Simulation summary

compound; space group; theory; bulk modulus B [GPa]
orthorhombic GaAl3P3As; Pmm2, no. 25; PET-OMAD-S (machine-learned potential); 78